Cs6SnTe6Zn (Cm, no. 8) by DFT-PBE (remark: doubtful) -> hole eff. mass (directional harmonic avg.) 4.209 m_0
brucite (H2MgO2) by revTPSS -> hole eff. mass (directional harmonic avg.) 1.239 m_0
AlGaP2 (R3m, no. 160), +3.6% shear deformation between [0001] and [1-100] by DFT-PBE -> hole eff. mass (directional harmonic avg.) 0.284 m_0
Mo3S4Se4W (P3m1, no. 156), +2% isotropic strain within the (0001) plane by r2SCAN+D3(BJ) (remark: doubtful: the gap is so narrow that the bands may be inverted) -> hole eff. mass (directional harmonic avg.) 0.803 m_0
BaO6PbSn2 (Pm, no. 6), fixed BaPbTi2O6 cell by DFT-PBE -> hole eff. mass (directional harmonic avg.) 1.270 m_0
N8Si5Zr (Pm, no. 6) by DFT-PBE -> hole eff. mass (directional harmonic avg.) 1.168 m_0
2H-S2Sn (P-3m1, no. 164), +1.6% isotropic strain within the (0001) plane by DFT (LDA) -> hole eff. mass (directional harmonic avg.) 0.368 m_0, E_strain 4.477 meV/atom, average in-plane normal stress (+ tensile, − compressive) 2.058 GPa
O4SiSn (C2, no. 5), under uniaxial strain of +1.5% in the [010] direction by DFT-PBE (remark: doubtful) -> hole eff. mass (directional harmonic avg.) 1.891 m_0
Ga6P2As3Sb (Cm) by r2SCAN+D3(BJ) -> hole eff. mass (directional harmonic avg.) 0.157 m_0
MoSSe3W (Pmn21, no. 31), under biaxial strain of +1% in the (010) plane, other dimensions fixed by PBE+D3(BJ) -> hole eff. mass (directional harmonic avg.) 0.788 m_0, E_strain 2.608 meV/atom, average in-plane normal stress (+ tensile, − compressive) 2.368 GPa
Zr4Pt3NiGe4 (R3m) by SCAN -> hole eff. mass (directional harmonic avg.) 0.478 m_0
CdTe3Zn2 (P3m1, no. 156), +2% axial strain along [1-100] at fixed cross-section by DFT (LDA) -> hole eff. mass (directional harmonic avg.) 0.175 m_0, E_strain 2.910 meV/atom, applied uniaxial stress (σ > 0 for tension) 1.567 GPa
27R-CSi, +3% isotropic strain within the (0001) plane by LAK -> hole eff. mass (directional harmonic avg.) 0.507 m_0 [experiment: unstrained CSi (6H, P63mc): hole mass = 1 m_e (single overall value)]
BiCsO2 (R-3m, no. 166) by mBJ -> hole eff. mass (directional harmonic avg.) 1.998 m_0
CdF12Pt2Zn (P-1, no. 2) by DFT-PBE (remark: doubtful) -> hole eff. mass (directional harmonic avg.) 3.601 m_0
O6Pb2SnTi (Pm, no. 6) by DFT-PBE -> hole eff. mass (directional harmonic avg.) 0.627 m_0, energy relative to the Pmm2 phase 7.31 meV/atom
matlockite (ClFPb) (P4/nmm, no. 129), +3% isotropic strain within the (001) plane by WC -> hole eff. mass (directional harmonic avg.) 1.379 m_0
Cd2MgO4Zn (Pm, no. 6), under uniaxial strain of +1% in the [001] direction by DFT-PBE -> hole eff. mass (directional harmonic avg.) 0.380 m_0
cubic BaTiO3 (Pm-3m), +2.4% biaxial strain in the (001) plane, other dimensions held by DFT-PBE (remark: doubtful) -> hole eff. mass (directional harmonic avg.) 1.201 m_0
AgCl2Cu (P-4m2, no. 115) by GFN1-xTB (tight binding) (remark: doubtful: it relaxed to a cell whose proportions differ from the given one's by over 8%) -> hole eff. mass (directional harmonic avg.) 3.465 m_0, isotropic shear modulus μ (Hill approximation) 7.86 GPa, Hill-averaged Young's modulus 22.43 GPa, stiffness matrix element C11 62.99 GPa, stiffness matrix element C12 39.86 GPa
HfTiO4 (Cm), +2% biaxial strain in the (010) plane by PW91 (remark: doubtful) -> hole eff. mass (directional harmonic avg.) 4.427 m_0
BaCl6Sr2 (P-6, no. 174) by DFT-PBEsol (remark: doubtful) -> hole eff. mass (directional harmonic avg.) 1.244 m_0
Nb2O10PSb (Pm, no. 6) by DFT (r2SCAN) (remark: doubtful) -> hole eff. mass (directional harmonic avg.) 4.967 m_0
O6Pb2TiZr (Pmm2, no. 25) by SCAN (remark: doubtful) -> hole eff. mass (directional harmonic avg.) 0.538 m_0
AlGa2O6Sc (R3, no. 146), +3.6% shear deformation between [11-20] and [1-100] by GLLB-SC -> hole eff. mass (directional harmonic avg.) 2.243 m_0
GeSi2 (Cm, no. 8), +1.5% axial strain along [001] at fixed cross-section by DFT-PBE -> hole eff. mass (directional harmonic avg.) 0.169 m_0, E_strain 2.193 meV/atom, applied uniaxial stress (σ > 0 for tension) 2.159 GPa
Ge2SeTe (Pmn21, no. 31), +3.38% shear deformation between [001] and [010] by DFT (r2SCAN) -> hole eff. mass (directional harmonic avg.) 0.207 m_0
AlIn7P8 (P-42m, no. 111) by SCAN -> hole eff. mass (directional harmonic avg.) 0.198 m_0
C2SiZr (P63mc, no. 186) by DFT (r2SCAN) -> hole eff. mass (directional harmonic avg.) 0.291 m_0
GeN8Si3Sn2 (Pm, no. 6), under uniaxial strain of -2.4% in the [001] direction by PBE+D3 -> hole eff. mass (directional harmonic avg.) 1.520 m_0
Mo2SSe3 (P-6m2, no. 187) by DFT-PBEsol -> hole eff. mass (directional harmonic avg.) 1.045 m_0
Al2AsP (Cc, no. 9) by PBE+D3(BJ) -> hole eff. mass (directional harmonic avg.) 0.293 m_0, energy relative to the Cm ordering 0.000 meV/atom